Simulation summary

tetragonal As3GeZr2 in P-4m2
functional: anisotropic Eliashberg theory in r2SCAN
anisotropic Migdal–Eliashberg critical temperature T_c calculated with r²SCAN: 1.2 K

triclinic Cu2S3SeSiZn in P1
functional: r2SCAN+rVV10
volumetric mass density: 4.45 g/cm^3
signed distance to the hull of all other phases (positive above): 4 meV atom⁻¹
energy of cohesion: 3.95 eV atom⁻¹

monoclinic Ge4Sc2Zr3 in P21/c
functional: r²SCAN
computed band-gap energy: 0.00 eV

β-magnesium diphosphate in C2/m
functional: r²SCAN
computed band-gap energy: 6.35 eV